{"formula": "a shorted capacitor of polar (Pca21) Hf0.5Zr0.5O2 (001) between Ti-ended TiN(111) electrodes", "case": "8 cation planes thick, ordered alloy, at -2% biaxial strain, rock-salt TiN strained to fit the film, abrupt single-domain model, polarization counted from cubic fluorite, at the interface that the polarization points toward", "xc": "r2SCAN+rVV10", "remark": "not checked against measurements; the film reconstructed here", "area-normalised count of contacts from film oxygen to electrode titanium [per nm²]": 21.0, "shortest distance from a film oxygen atom to an electrode titanium atom [angstrom]": 2.01, "average O–Ti contact length (O in the film, Ti in the electrode) [angstrom]": 2.13, "area-normalised count of contacts from film zirconium to electrode titanium [per nm²]": 14.5, "shortest distance from a film zirconium atom to an electrode titanium atom [angstrom]": 2.87, "average Zr–Ti contact length (Zr in the film, Ti in the electrode) [angstrom]": 3.30}
{"formula": "rutile TiO2", "case": "(101) film at +0.5% biaxial strain, space group P1, the ideal rutile cell's axes, single domain at 0 K and fixed strain", "xc": "r2SCAN+rVV10 with PBEsol's Born charges and ε∞", "remark": "this method missed its lab check; its symmetry isn't settled; r2SCAN+rVV10 missed a lab check of how strain shifts anatase's soft mode; undoped rutile TiO2 comes out much too soft", "P_ind normal to the film (E = 1 MV/cm, softer sense) [μC cm⁻²]": 25.72, "electrostatic energy density stored at 1 MV/cm in the dielectrically softer direction along the film normal [J/cm³]": 10.56}
{"formula": "amorphous In-Ga oxide (In:Ga = 1:5)", "case": "O atom (bonded to 3 Ga; 2.84 Å from the defect) at an O vacancy holding one H (charge -1; as H on metal; the missing O was bonded to 3 Ga; nearest metals Ga at 1.6 Å, In at 1.8 Å, Ga at 2.1 Å, Ga at 3.1 Å and Ga at 3.4 Å)", "xc": "r²SCAN", "remark": "such values missed their lab check; a learned potential made the glass; metals trap two of the electrons, and in HSE06 such forms are almost never as stable as charge +1", "C_Q (e²qQ/h) of ¹⁷O [MHz]": 6.67, "η (EFG)": 0.58}
{"formula": "interstitial C solute at the asymmetric 53° boundary with planes (12 -10 -2 3) and (-4 -6 10 13) in hcp Ru", "case": "site no. 64 of 123 in order of increasing energy from a machine-learning potential, 0.77 solutes per nm²", "xc": "LAK + Landauer transport", "remark": "the same calculation in r2SCAN missed its lab check on pure metals' clean boundaries", "additional specific resistance due to the solute [fΩ m²]": 0.022, "RA product [fΩ m²]": 0.817, "mean electron reflection probability for incidence from the (12 -10 -2 3) grain [%]": 52.9, "mean electron reflection probability for incidence from the (-4 -6 10 13) grain [%]": 60.0, "area-normalised Landauer conductance, G/A [×10¹⁵ S/m²]": 0.6913}